When trigonal KGeO₆I in P312 (+1.2% axial strain in the [11̄00] direction) is calculated with DFT-PBEsol, the average volume per atom is 15 A^3/atom.

We ran CHGNet 0.3.0+D3(BJ) (machine-learned potential) on delta-gallium monoselenide in P6₃mc (-1% axial strain in the [112̄0] direction) and found that its strain energy E_s is 0.160 meV atom⁻¹ and its σ (uniaxial, tension positive) is -0.286 GPa.

We ran DFT-HSE06 on tetragonal BeCdSi₂As₄ in I4̄ (-0.75% axial strain in the [001] direction) and found that its lattice parameter along the a axis is 5.604 angstrom, its cell length c is 10.84 angstrom, its D_calc is 4.654 g/cm^3, its nearest-neighbor distance averaged over all atoms is 2.355 angstrom, its shortest Si–neighbor distance in the first coordination shell is 2.353 angstrom and its first-shell Si bond distance (max.) is 2.384 angstrom.

We ran DFT-HSE06 on Mo3Rh2Pt in P3m1 and found that its density of states within about 0.2 eV of the Fermi energy is 0.821 states/eV per atom.